Simulation summary

1. monoclinic HfO2 [P21/c], interstitial Ni, net spin 0 μB at charge +2 and 1 μB at charge +1: DD-r²SCAN (remark: a lower electronic state was found; such values missed their lab check) energy released on relaxing charge state +2 from the equilibrium geometry of charge state +1 to its own 1.39 eV, dimensionless Huang–Rhys coupling constant S for the defect relaxing in charge state +2 from its charge +1 geometry 26, effective phonon energy ħΩ in charge state +2, along the +2/+1 configuration coordinate 48 meV, energy released on relaxing charge state +1 from the equilibrium geometry of charge state +2 to its own 1.40 eV, dimensionless Huang–Rhys coupling constant S for the defect relaxing in charge state +1 from its charge +2 geometry 29, effective phonon energy ħΩ in charge state +1, along the +2/+1 configuration coordinate 43 meV
2. carbon [No. 227], As-vacancy complex (As_C–v_C), net spin 1 μB at charge 0 and 0 μB at charge -1: HISS (remark: such values missed their lab check) energy released on relaxing charge state 0 from the equilibrium geometry of charge state -1 to its own 0.09 eV, dimensionless Huang–Rhys coupling constant S for the defect relaxing in charge state 0 from its charge -1 geometry 0.86, effective phonon energy ħΩ in charge state 0, along the 0/-1 configuration coordinate 105 meV, energy released on relaxing charge state -1 from the equilibrium geometry of charge state 0 to its own 0.10 eV, dimensionless Huang–Rhys coupling constant S for the defect relaxing in charge state -1 from its charge 0 geometry 0.91, effective phonon energy ħΩ in charge state -1, along the 0/-1 configuration coordinate 110 meV
3. aluminum nitride, Al-site C (C_Al), net spin 1 μB at charge +2 and 0 μB at charge +1: DFT-HSE06 (remark: such values missed their lab check) energy released on relaxing charge state +1 from the equilibrium geometry of charge state +2 to its own 1.42 eV
4. monoclinic gallium oxide, Ga-site Sb (Sb_Ga), on the Ga site with 6 O neighbours at a mean 2.00 Å, net spin 0 μB at charge +2 and 1 μB at charge +1: DFT-r2SCAN (remark: one charge is never the lowest (negative U); such values missed their lab check) energy released on relaxing charge state +2 from the equilibrium geometry of charge state +1 to its own 1.15 eV, dimensionless Huang–Rhys coupling constant S for the defect relaxing in charge state +2 from its charge +1 geometry 20, effective phonon energy ħΩ in charge state +2, along the +2/+1 configuration coordinate 53 meV, effective phonon energy ħΩ in charge state +1, along the +2/+1 configuration coordinate 36 meV
5. 4H-silicon carbide, Al–Si defect pair (Al_Si–Si_C), on the quasi-cubic site of C and the quasi-cubic site of Si, net spin 0 μB at charge +1 and 1 μB at charge 0: DD-r²SCAN (remark: such values missed their lab check) energy released on relaxing charge state +1 from the equilibrium geometry of charge state 0 to its own 0.45 eV, dimensionless Huang–Rhys coupling constant S for the defect relaxing in charge state +1 from its charge 0 geometry 11, effective phonon energy ħΩ in charge state +1, along the +1/0 configuration coordinate 36 meV, energy released on relaxing charge state 0 from the equilibrium geometry of charge state +1 to its own 0.49 eV, dimensionless Huang–Rhys coupling constant S for the defect relaxing in charge state 0 from its charge +1 geometry 12, effective phonon energy ħΩ in charge state 0, along the +1/0 configuration coordinate 36 meV
6. gallium nitride, Si–H defect pair (Si_Ga–H_i), net spin 1 μB at charge +1 and 0 μB at charge 0: DFT-r2SCAN (remark: one charge is never the lowest (negative U); the pair isn't bound at some charges; such values missed their lab check) energy released on relaxing charge state +1 from the equilibrium geometry of charge state 0 to its own 0.92 eV, dimensionless Huang–Rhys coupling constant S for the defect relaxing in charge state +1 from its charge 0 geometry 19, effective phonon energy ħΩ in charge state +1, along the +1/0 configuration coordinate 45 meV, energy released on relaxing charge state 0 from the equilibrium geometry of charge state +1 to its own 1.15 eV, dimensionless Huang–Rhys coupling constant S for the defect relaxing in charge state 0 from its charge +1 geometry 18, effective phonon energy ħΩ in charge state 0, along the +1/0 configuration coordinate 61 meV
7. HZO [No. 7], W–H defect pair (W_Hf–H_i), net spin 1 μB at charge +2 and 2 μB at charge +1, in a metastable form at charge +2: DFT-HSE06 (remark: the pair isn't bound at some charges; such values missed their lab check) energy released on relaxing charge state +2 from the equilibrium geometry of charge state +1 to its own 0.89 eV, dimensionless Huang–Rhys coupling constant S for the defect relaxing in charge state +2 from its charge +1 geometry 15, effective phonon energy ħΩ in charge state +2, along the +2/+1 configuration coordinate 54 meV, energy released on relaxing charge state +1 from the equilibrium geometry of charge state +2 to its own 0.88 eV, dimensionless Huang–Rhys coupling constant S for the defect relaxing in charge state +1 from its charge +2 geometry 15, effective phonon energy ħΩ in charge state +1, along the +2/+1 configuration coordinate 52 meV
8. magnesium oxide, Mg-site Zr (Zr_Mg), net spin 1 μB at charge +1 and 2 μB at charge 0: DFT-r2SCAN (remark: from an extrapolated curve; such values missed their lab check) energy released on relaxing charge state 0 from the equilibrium geometry of charge state +1 to its own 1.15 eV, dimensionless Huang–Rhys coupling constant S for the defect relaxing in charge state 0 from its charge +1 geometry 14
9. theta-alumina, missing O atom (v_O), on the O site with 3 Al neighbours at a mean 1.83 Å, net spin 1 μB at charge +1 and 0 μB at charge 0, in a metastable form at charge 0: HISS (remark: one charge is never the lowest (negative U); such values missed their lab check) energy released on relaxing charge state +1 from the equilibrium geometry of charge state 0 to its own 1.73 eV, dimensionless Huang–Rhys coupling constant S for the defect relaxing in charge state +1 from its charge 0 geometry 32, effective phonon energy ħΩ in charge state +1, along the +1/0 configuration coordinate 48 meV, energy released on relaxing charge state 0 from the equilibrium geometry of charge state +1 to its own 1.64 eV, dimensionless Huang–Rhys coupling constant S for the defect relaxing in charge state 0 from its charge +1 geometry 29, effective phonon energy ħΩ in charge state 0, along the +1/0 configuration coordinate 49 meV
10. beta-silicon nitride, Hf–O defect pair (Hf_Si–O_i), net spin 1 μB at charge -1 and 0 μB at charge -2, in a metastable form at charge -1: DD-r²SCAN (remark: one charge is never the lowest (negative U); such values missed their lab check) energy released on relaxing charge state -1 from the equilibrium geometry of charge state -2 to its own 0.95 eV, dimensionless Huang–Rhys coupling constant S for the defect relaxing in charge state -1 from its charge -2 geometry 15, effective phonon energy ħΩ in charge state -1, along the -1/-2 configuration coordinate 58 meV, energy released on relaxing charge state -2 from the equilibrium geometry of charge state -1 to its own 1.02 eV, dimensionless Huang–Rhys coupling constant S for the defect relaxing in charge state -2 from its charge -1 geometry 14, effective phonon energy ħΩ in charge state -2, along the -1/-2 configuration coordinate 64 meV
11. bixbyite In2O3 [Ia-3], Se on O's site, net spin 0 μB at charge +4 and 1 μB at charge +3: DFT-r2SCAN (remark: it has rearranged away from the named sites; one charge is never the lowest (negative U); from an extrapolated curve; such values missed their lab check) energy released on relaxing charge state +3 from the equilibrium geometry of charge state +4 to its own 1.54 eV, dimensionless Huang–Rhys coupling constant S for the defect relaxing in charge state +3 from its charge +4 geometry 64
12. α-quartz silica, F–Sn defect pair (F_O–Sn_Si), net spin 1 μB at charge 0 and 0 μB at charge -1, in a metastable form at charge 0: DD-r²SCAN (remark: it has rearranged away from the named sites; such values missed their lab check) energy released on relaxing charge state 0 from the equilibrium geometry of charge state -1 to its own 1.43 eV, energy released on relaxing charge state -1 from the equilibrium geometry of charge state 0 to its own 1.67 eV